rev-vdW-DF2 predicts that CH$_3$CH$_2$OH adsorbate on Ru(0001) predosed with 1.3 cod per square nanometre (1.59 nm² cell, cod: 1,5-cyclooctadiene) has a q$_{Bader}$(ads) of -0.05 e, a work-function difference between the surface with and without the adsorbate of -0.22 eV and a highest-frequency harmonic mode of the adsorbate of 3276 cm-1.